* Si(111) with every top Si atom bearing a single H, etch step (*Si)SiF3 + HCl(g) → *SiH + SiClF3(g) (HCl breaking the last Si-Si back bond; once the site has reacted with 2 HF), surface unit cell of 1.15 nm²: ωB97M-V//r2SCAN+rVV10 (remark: r2SCAN+rVV10 missed its lab check on barriers; a higher saddle may lie on the way; other bonds change too) E_a from the adsorbed state 1.94 eV, transition state energy with respect to the separated reactants 1.74 eV, E_a,rev (from the adsorbed products) 2.43 eV
* amorphous MgAl2O4, reaction Mg-O + H2O → Mg-OH + H-O of one molecule with one Mg-O bond, at one 2.05 Å bond picked as typical, with the attacked Mg bonded to 5 O, and the leaving O to 3 Al and 1 Mg at angles of 96°, 111° and 114° to the bond: PBE0-D3(BJ) on r2SCAN+rVV10 geometries (remark: barely checked against measurements; a learned potential made the glass; other bonds change too; probably about 0.2 eV too low, to judge by coupled cluster on molecules; the search is unsure in glasses with a metal; includes the molecule's move from another atom, where it may react more easily; next to no barrier is left with zero-point energy; the attacked bond doesn't fully break) activation energy relative to the molecule's lowest-energy state next to the bond 0.02 eV
* α-cristobalite SiO2(101) with 4.9 F per nm², etch step (*O)2SiF2 + H(g) → (*O)SiHF2 + *O• (H• breaking the Si-O back bond, from the Si side; once the site has reacted with 1 HF), 1.63 nm² cell: r2SCAN+rVV10 (remark: this method missed its lab check on barriers; semilocal DFT tends to lower or remove radicals' barriers) E_a from the adsorbed state 2.27 eV, transition state energy with respect to the separated reactants 2.19 eV, reverse activation energy from an intermediate 0.50 eV, largest cumulative energy rise between any state and a later one on the reaction pathway 2.27 eV
* phosphosilicate glass with one P to eight Si (modelled as Si32P4O74), reaction P-O + HF → P-F + H-O of one molecule with one P-O bond, at the bond with the lowest transition state found: PBE0-D3(BJ) on r2SCAN+rVV10 geometries (remark: barely checked against measurements; the glass is a bond-switching model; probably about 0.2 eV too low, to judge by coupled cluster on molecules; a higher saddle may lie on the way; the molecule is no longer intact at the start; the H passes by way of another atom) activation energy relative to the molecule's lowest-energy state next to the bond 0.77 eV
* TiN(111) terminated by a full O overlayer where the next N plane would sit, with one H per three O, reaction O-H* + RuCpEt(CO)2 → O-RuEt(CO)2* + CpH (RuCpEt(CO)2 = dicarbonyl(cyclopentadienyl)(ethyl)ruthenium), 0.93 nm² surface unit cell: optB88-vdW//r2SCAN+rVV10 (remark: r2SCAN+rVV10 missed its lab check on barriers; from a constrained structure, not a true saddle) activation barrier relative to the adsorbed state 1.41 eV, E_TS relative to the separated reactants 0.39 eV
* m-ZrO2(-111), clean surface, ligand transfer O* + NbCl5 → O-NbCl4* + Cl*, which hands Cl to a top Zr atom (originally bonded to 6 O), surface unit cell of 1.33 nm²: rev-vdW-DF2//r2SCAN+rVV10 (remark: not checked against measurements; a higher saddle may lie on the way) E_a from the adsorbed state 0.38 eV, transition state energy with respect to the separated reactants -2.49 eV, barrier height for the reverse reaction 0.57 eV
* β-Si3N4(0001) with 6.0 × 10¹⁴ Cl/cm² and 6.0 × 10¹⁴ NH/cm², etch step (*N)2(*NH)SiCl + HF(g) → (*N)2(*NH)SiF + HCl(g) (HF replacing Cl), 1.50 nm² supercell: HSE06-D3(BJ)//r2SCAN+rVV10 with a ωB97M-V cluster correction (remark: r2SCAN+rVV10 missed its lab check on barriers) E_a (from the adsorbed state) 1.79 eV, TS energy relative to isolated reactants 1.64 eV, reverse barrier height measured from the adsorbed product state 2.40 eV
* NH2- and H-covered AlN(10-10), each outermost Al bearing one NH2 and each outermost N one H, reaction N-H* + TiCl4 → N-TiCl3* + HCl (first ligand exchange), surface cell area 0.93 nm²: HSE06-D3(BJ)//r2SCAN+rVV10 (remark: r2SCAN+rVV10 missed its lab check on barriers; other bonds change too) E_a from the adsorbed state 0.56 eV, E_TS relative to separated reactants -1.34 eV, activation energy of the reverse reaction starting from the adsorbed products 1.28 eV, E_a,overall incl. desorption (largest energy increase from any state to a later one) 1.63 eV
* Pt(111) with its terrace covered by 3.7 F per nm², etch step *PtF + *F → PtF2(g) (the Pt is an adatom, and takes F from the terrace), surface unit cell of 1.07 nm²: r2SCAN+rVV10 (remark: not checked against measurements; a higher saddle may lie on the way; its electronic state is in doubt) ΔE‡ 0.30 eV
* a-Ta2O5 with a surface OH coverage of 4.7 per nm², reaction O-H* + MoF6 → O-MoF5* + HF, 1.27 nm² surface unit cell: ωB97M-V//r2SCAN+rVV10 (remark: r2SCAN+rVV10 missed its lab check on barriers; a lower path may exist; a proton moves first, over the path's highest saddle; includes a surface proton's move; one patch of a glass that a learned potential made; other bonds change too; the slab has a lower form) activation barrier relative to the adsorbed state 0.06 eV
* Ge(001)-(2×1) with no spectator adsorbates around the reaction site, reaction Cl* + H* → HCl(g) (recombinative desorption) at neighbouring atoms of two dimers in one row (Ge-Cl and Si-H), surface cell area 2.56 nm²: r2SCAN+rVV10 (remark: this method missed its lab check on barriers; no saddle was found) forward reaction barrier, E_a,fwd 2.14 eV
* clean, fully strained Si0.75Ge0.25(001)-2×1, lattice-matched in plane to Si (strain −1.0%), reaction BH3(g) → BH2* + H* (dissociative adsorption) at the two atoms of one dimer (bare Si and bare Si), surface cell area 2.36 nm²: HSE06-D3(BJ)//r2SCAN+rVV10 (remark: r2SCAN+rVV10 missed its lab check on barriers; one random arrangement of the alloy) E_a from the adsorbed state 0.10 eV, E_TS relative to separated reactants -2.01 eV, reverse activation barrier E_a(rev) 0.01 eV
* clean Cu(111), reaction nPrCOOH → C4H7O2* + H* (by C-H scission; nPrCOOH = butanoic acid), 0.88 nm² surface unit cell: optB88-vdW//r2SCAN+rVV10 (remark: r2SCAN+rVV10 missed its lab check on barriers) activation barrier relative to the adsorbed state 1.48 eV, E_TS relative to the separated reactants 0.79 eV
* H-saturated Ge(100)-(2×1) dimer surface, one H per dimer atom, reaction Ge-H* + AlMe3 → Ge-AlMe2* + CH4 (ligand exchange on a hydrogen-ended surface), surface cell area 1.28 nm²: r2SCAN+rVV10 (remark: not checked against measurements) E_a from the adsorbed state 0.78 eV, E_TS relative to separated reactants 0.20 eV, activation energy of the reverse reaction starting from the adsorbed products 1.37 eV, E_a,overall incl. desorption (largest energy increase from any state to a later one) 0.78 eV
* Cu2O(100) with 5.6 bridging OH per nm² (a model of copper's native oxide), carrying the product of O-H* + RuO4 → O-RuO3(OH)*, reaction RuO3(OH)* + H2 → RuHO3* + H2O, 1.43 nm² cell: optB88-vdW//r2SCAN+rVV10 (remark: not checked against measurements; a higher saddle may lie on the way; a lower path may exist; a spin crossing wasn't calculated; its electronic state is in doubt; the precursor's own reaction is doubtful) activation barrier relative to the adsorbed state 1.45 eV, E_TS relative to the separated reactants 1.34 eV
* clean Ru(0001), reaction Mo(NtBu)2(NMe2)2 → Mo(NtBu)(NMe2)2* + NtBu* (Mo(NtBu)2(NMe2)2 = bis(tert-butylimido)bis(dimethylamido)molybdenum), 1.57 nm² surface unit cell: optB88-vdW//r2SCAN+rVV10 (remark: r2SCAN+rVV10 missed its lab check on barriers; other bonds change too) activation barrier relative to the adsorbed state 0.34 eV, E_TS relative to the separated reactants -3.01 eV, highest barrier measured from an on-path minimum 0.45 eV
* 4H-SiC(0001), with one H on each top Si atom, etch step (*C)3SiH + CF3(g) → (*C)3Si• + CHF3(g) (CF3• taking H), 0.98 nm² cell: r2SCAN+rVV10 (remark: this method missed its lab check on barriers; on the hexagonally stacked one of this polytype's two terraces; semilocal DFT tends to lower or remove radicals' barriers) E_a (from the adsorbed state) 0.13 eV, TS energy relative to isolated reactants -0.04 eV, reverse barrier height measured from the adsorbed product state 0.80 eV, effective activation energy E_a,eff (largest rise from any state to any subsequent state, desorption included) 0.15 eV
* fluorinated β-Ga2O3(010) with 11.6×10¹⁴ F/cm², ligand transfer F* + GeCl4 → Cl* + GeFCl3, which hands Cl to a top Ga atom (originally bonded to 3 F and 2 O), surface unit cell of 1.37 nm²: ωB97M-V//r2SCAN+rVV10 (remark: r2SCAN+rVV10 missed its lab check on barriers; the surface is metastable, as it has a lower form) E_a from the adsorbed state 0.53 eV, transition state energy with respect to the separated reactants -0.28 eV, E_a,rev (from the adsorbed products) 0.33 eV
* clean W(110), reaction Ru(tmm)(CO)3 → Ru(tmm)(CO)2* + CO* (Ru(tmm)(CO)3 = tricarbonyl(trimethylenemethane)ruthenium), 1.13 nm² surface unit cell: RPBE//r2SCAN+rVV10 (remark: r2SCAN+rVV10 missed its lab check on barriers; the adsorbed molecule has a nearly broken bond) activation barrier relative to the adsorbed state 0.38 eV
* a-Al2O3 with a surface OH coverage of 7.2 per nm², reaction SiPh(OMe)3 → SiPh(OMe)2* + OMe* (SiPh(OMe)3 = trimethoxy(phenyl)silane), 2.22 nm² surface unit cell: r2SCAN+rVV10 (remark: this method missed its lab check on barriers; one patch of a glass that a learned potential made; the slab has a lower form) activation barrier relative to the adsorbed state 1.08 eV, E_TS relative to the separated reactants -0.59 eV
* MgF2(110), ligand transfer F* + Hacac → acac* + HF, which hands acac to a top Mg atom (originally bonded to 5 F), surface unit cell of 1.58 nm²: r2SCAN+rVV10 (remark: this method missed its lab check on barriers; a lower path may exist; no saddle was found; the product has a lower form) E_a from the adsorbed state 2.46 eV
* bare alpha-MoO3(010), ligand transfer O* + CF4 → O-CF3* + F*, which hands F to a top Mo atom (originally bonded to 6 O), surface unit cell of 1.29 nm²: HSE06-D3(BJ)//r2SCAN+rVV10 (remark: not checked against measurements; the slab may be too thin) E_a from the adsorbed state 3.57 eV, transition state energy with respect to the separated reactants 3.46 eV, barrier height for the reverse reaction 2.75 eV, largest cumulative energy rise between any state and a later one on the reaction pathway 3.57 eV
* clean (001) surface of germanium with 2×1 periodicity, reaction BH3(g) → BH2* + H* (dissociative adsorption; BH2 goes to the Ge atom and H to the Ga atom) at the two atoms of one dimer (bare Ge and bare Ga), surface cell area 2.56 nm²: r2SCAN+rVV10 (remark: this method missed its lab check on barriers) E_a from the adsorbed state 0.67 eV, E_TS relative to separated reactants -0.82 eV, reverse activation barrier E_a(rev) 0.11 eV
* a-TiO2 with a surface OH coverage of 4.1 per nm², reaction C3H9OSi* + H2O → C3H10OSi + OH* at a full inhibitor layer of (dimethylamino)trimethylsilane (bound by SiMe3(NMe2) + H* → SiC3H9* + C2H7N; 3.4 per nm²), 1.46 nm² surface unit cell: ωB97M-V//r2SCAN+rVV10 (remark: r2SCAN+rVV10 missed its lab check on layers' densities and losses; one patch of a glass that a learned potential made) activation barrier relative to the adsorbed state 0.85 eV, E_TS relative to the separated reactants 0.42 eV, energy change of reaction from isolated reactants to adsorbed products 0.22 eV, ΔE, separated reactants → separated products 0.70 eV, desorption energy E_des of the gas-phase product 0.48 eV